ScTi2Ru3 (Cmmm) by r2SCAN → average volume per atom 15.0 Å³ per atom
ScTi4B6C2 (R-3m) by r2SCAN → room-temperature resistivity 10.1 μΩ·cm
La3YCr4O16 (P1) by r2SCAN+U → net magnetic moment μ 0.17 μB/atom
Sc3Pt4Zn (P4/mmm) by r2SCAN → root-mean-square Fermi speed ⟨v_F²⟩^(1/2) 7.25 10⁵ m/s, a-axis plasma energy ħω_p 6.58 eV, plasma frequency along the b axis 6.58 eV, plasma frequency ωp along c 2.74 eV
Ni2Zr3S6 (R3c) by HSE06 → calculated minimum direct energy gap 1.39 eV
TiNbO4 (I-4m2), double counting: following, bands: r2scan, kelvin: 600, wavelength: 633 by r2SCAN+DMFT at 600 K with no U on the anions → band gap in the paramagnetic state (DMFT optics) 0.0 eV, DMFT reflectance at 633 nm 13 %, α(633 nm) from DMFT 9.4 per μm, conductivity spectral weight from 0 to 0.5 eV in DMFT, normalised to its band-theory value 76 %, DMFT solar absorptance of a flat metal surface 74 %, visible light transmittance of a 10 nm film (DMFT) 91 %
Be2TaBO6 (Ibam) by r2SCAN → shear modulus 113 GPa, Young modulus 281 GPa
Cd2Nb2O7 (Fd-3m), gap: HSE06, wavelength: 589, thickness: 500 by r2SCAN with independent particles and HSE06's gap → spread in the absorption edge across light polarizations 0.00 eV, abs. coeff. (589 nm) 0.00 per μm, maximum theoretical power conversion efficiency (PCE) of a solar absorber layer 500 nm thick 0.0 %, high-frequency dielectric constant ε∞ in the independent-particle approximation 5.16, Abbe's number 19.7
TlV3O8 (P21/m) by r2SCAN, harmonic → lowest Γ-point optical phonon frequency (r2SCAN, negative if imaginary) 27 cm^-1, largest vibrational wavenumber at the Brillouin-zone centre (r2SCAN, LO shift omitted) 1035 cm^-1, lowest r2SCAN vibrational frequency among modes that double the unit cell (negative for an imaginary mode) 11 cm^-1, largest-magnitude imaginary frequency in the r2SCAN phonon spectrum (shown as negative, 0 if none) 0 cm^-1, highest r2SCAN phonon frequency 1058 cm^-1, average phonon frequency ⟨ω⟩ calculated with r2SCAN 390 cm^-1
NaC6 (R-3m) by r2SCAN → average volume per atom 10.4 Å³ per atom
CuInGaPSe2 (Imm2) by DD-r2SCANH with spin-orbit coupling → calculated band gap 0.80 eV
RbLiMg5Zn2Te8 (Cm) by HSEsol, of the electrons alone, at long wavelengths → refractive index n 2.039, linear birefringence 0.393